DFT results

An atomically thin sheet of BiCl₄Li (#12) (1L) was studied in PET-OMAD-S+D3(BJ) (machine-learned potential), where its cleavage energy Ecl equals 0.27 J m-2.
An atomically thin sheet of Bi₄Sb₂Te₉ (#12) (2L) was studied in PBE+D3(BJ), where its cleavage energy Ecl equals 0.44 J m-2.
Within r2SCAN+D3(BJ), an atomically thin sheet of Hf₂S₃Se₃Ti (#8) (1L) is found to have a cleavage energy Ecl of 0.35 J m-2.
An atomically thin sheet of MoSe₄W (#12) (1L) was studied in PBE+D3(BJ), where its cleavage energy Ecl equals 0.57 J m-2.
An atomically thin sheet of CuO₂Sn (#99) (4L) was studied in rev-vdW-DF2 (remark: doubtful), where its cleavage energy Ecl equals 0.37 J m-2.
Within DFT (LDA), an atomically thin sheet of berndtite (tin disulfide) (#164) (3L) is found to have a cleavage energy Ecl of 0.17 J m-2.
Within rev-vdW-DF2, an atomically thin sheet of orthorhombic germanium monosulfide (3L) is found to have a cleavage energy Ecl of 0.49 J m-2.
Within SevenNet-l3i5+D3(BJ) (machine-learned potential), a sheet of BiSbSe3 (R3m) (3 layers) is found to have a cleavage energy Ecl of 0.41 J m-2.